First-principles data

With PW91, we obtain for substitutional Pt on the Ag site (PtAg) (site 3 of 4) in AuAg9In2 (space group P4/mmm) (5.56% Pt) (remark: doubtful) an electronic density of states near the Fermi level (within about 0.4 eV) of 0.285 states/eV per atom.

With PBE, we obtain for a neutral B vacancy defect (VB) (site 1 of 2) in AlBN2 (space group Cm) (32-atom cell) a mean outward relaxation of the nearest neighbours around the defect of 0.217 Å and a largest displacement of a host atom of 0.309 Å.

With PBE+D3(BJ), we obtain for a sheet of 1T-SnSe2 (space group P-3m1) (5 layers) a mean nearest-neighbour (NN) spacing of 2.731 Å, a vertical distance between the top and bottom atoms of 27.29 Å and an avg. interlayer spacing of 6.024 Å.

Calculations on the (001) surface of MnWO4 (space group P2/c) (7.5 Å film) with PBEsol yield an electron affinity χ of 4.5 eV.